Al2Mg3Zn4 (space group C2/m) | r2SCAN | real permittivity ε′ at 633 nm: -28 | imaginary dielectric function ε_2(633 nm): 39
La2PtSe (space group P63/mmc) | r2SCAN+rVV10 | real permittivity ε′ at 633 nm: 2.4 | imaginary dielectric function ε_2(633 nm): 6.4